DFT results

Calculations on MgI2/W0.5Mo0.5Te2 bilayer with r2SCAN+rVV10 yield an E_bind of 12.2 meV/Å^2, an interlayer distance d of 3.91 Å and an interfacial dipole of -0.0995 eV.
With r2SCAN+rVV10, we obtain for CaI2/WSe2 bilayer an E_bind of 11.3 meV/Å^2, an interlayer distance d of 3.69 Å and an interfacial dipole of -0.0746 eV.